[PBEsol+DMFT at 600 K, paramagnetic] Mn5O9 (C2/m), double counting: following, kelvin: 600: gap of the paramagnet by DMFT = 0.7 eV, paramagnet's largest lasting local moment along one axis by DMFT = 3.8 μB, largest instantaneous local moment along one axis by DMFT = 3.93 μB
[evGW0] elpasolite Cs2KScCl6 (Fm-3m): calculated band gap = 8.3 eV
[DFT (PBE)] U4Zn7Ge6 (Im-3m): largest atomic moment = 2.15 μB, magnetisation = 0.00 T, size of the spin polarisation at Fermi level = 0.0 %, lead of parallel spins over the best other order = -108.9 meV per magnetic atom
[DFT (r2SCAN)] Na2HgF4 (Pbam): density = 5.49 g/cm³, energy above competing phases = 18 meV/atom, cohesive energy = 3.24 eV/atom
[DFT (PBE)] TaOsIrZn (F-43m): energy of formation = -0.4 eV/atom
[PBEsol+DMFT at 600 K] SrCaMn2O6 (P312), double counting: following, kelvin: 600: magnetic ions' share of the states at the poorer edge of the gap by DMFT, taken as 0 if there is no gap or a wide band sets it = 60 %
[PBE+U] BaSrCo2O5 (P4/mbm): energy of formation = -2.0 eV/atom
[DFT (r2SCAN)] CaB2C2 (I4/mcm): density = 2.68 g/cm³, energy above competing phases = 11 meV/atom, cohesive energy = 6.36 eV/atom
[DFT (PBE)] rock-salt YTe (Fm-3m): net moment = 0.0 μB/atom
[DFT (PBE)] KFe2Ni4Se2 (P4/mmm): energy of formation = -0.3 eV/atom
[LAK] Ga3IrSe3 (Cm): calculated excess of the least direct gap over the band gap in LAK = 0.29 eV
[vdW-DF3-opt2] α-TiNBr (Pmmn): energy of formation = -1.5 eV/atom
[DFT (r2SCAN)] CoNiPd2 (I4/mmm): largest atomic moment = 2.22 μB, magnetisation = 0.79 T, size of the spin polarisation at Fermi level = 77 %
[r²SCAN+rVV10] Cs3CuCl5 (P-1): volume = 31 Å³/atom
[DFT (PBE)] Ag2TeS3 (Cc): density = 4.93 g/cm³, energy above competing phases = 0 meV/atom, cohesive energy = 2.81 eV/atom
[r²SCAN+rVV10] KNiH3 (P6_3/mmc): net moment = 0.0 μB/atom
[r²SCAN+U] MnF3 (R-3): net moment = 1.0 μB/atom
[r²SCAN+U] Mn2FeRuO6 (R3): density = 5.64 g/cm³, energy above competing phases = 71 meV/atom
[hybrid DFT (HSE06)] K2AuAs (Cmcm): calculated least direct gap = 1.56 eV, density = 4.80 g/cm³, energy above competing phases = -51 meV/atom
[hybrid DFT (HSE06)] KRhF4 (Cmcm): calculated band gap = 2.1 eV
[DFT (r2SCAN)] MoP6 (Cmmm): density = 3.92 g/cm³, energy above competing phases = 165 meV/atom, cohesive energy = 3.82 eV/atom, states at Fermi level = 0.25 per eV per atom
[DFT (r2SCAN)] U2Zr2C3N (R-3m) (remark: the magnetic order is undecided): largest atomic moment = 1.30 μB, magnetisation = 0.06 T, size of the spin polarisation at Fermi level = 26 %, lead of parallel spins over the best other order = -7 meV per magnetic atom
[hybrid DFT (HSE06)] SbAsTe3 (R3m): calculated band gap = 0.5 eV
[DFT (r2SCAN)] CsAsS2 (P2_1/c): energy of formation = -0.8 eV/atom
[DFT (r2SCAN)] Ti3V3Ge2B (P-62m): net moment = 0.0 μB/atom
[hybrid DFT (HSE06)] Li3ZnInSi2 (Pmm2): calculated least direct gap = 0.49 eV
[PBE linear response, Monte Carlo] RbPdCrF6 (Amm2), transition: Néel: Néel temperature by linear response = 167 K
[DFT (r2SCAN)] Lu3O4Cl (Cmcm): density = 8.97 g/cm³, energy above competing phases = 48 meV/atom, cohesive energy = 6.84 eV/atom
[r²SCAN+U] Zn7Mn2O9 (Cm): calculated band gap = 1.0 eV
[r²SCAN+U] Li3Cr4F12 (R-3): net moment = 0.8 μB/atom
[r²SCAN+rVV10] PbU2O4Cl4 (C2/m): bulk modulus = 48 GPa
[r²SCAN+rVV10] CsAuBr2 (C2/c): volume = 36 Å³/atom